Formula; Case; Method; Remark; ¹⁷O quadrupole coupling C_Q (eQV_zz/h) [MHz]
amorphous In-Ga-O with In:Ga = 1:5; "O atom (bonded to 1 In and 2 Ga; 2.98 Å from the defect) at an O vacancy holding two H (charge +2; as one H on metal and a hydroxyl; the missing O was bonded to 3 Ga; nearest metals Ga at 1.8 Å, Ga at 2.1 Å, Ga at 2.1 Å, Ga at 3.1 Å and Ga at 3.6 Å)"; HSE06 on r2SCAN geometries; "such values missed their lab check; a learned potential made the glass"; 6.80